Ba2Ca2P2O (I4/mmm) by r²SCAN+rVV10 => mean vibrational wavenumber of the Ba sublattice 84 cm-1, mean vibrational wavenumber of the Ca sublattice 197 cm-1, mean vibrational wavenumber of the P sublattice 192 cm-1, mean vibrational wavenumber of the O sublattice 336 cm-1
sodium niobate (Pna2<sub>1</sub>, No. 33) by DFT-r2SCAN => mean vibrational wavenumber of the Na sublattice 175 cm-1, mean vibrational wavenumber of the Nb sublattice 248 cm-1, mean vibrational wavenumber of the O sublattice 410 cm-1